Computed values

TaNi5 [Cmmm] (-0.75% biaxial strain in the (001) plane) was studied in DFT-PBEsol, where its atomic volume equals 11.3 Å³ per atom.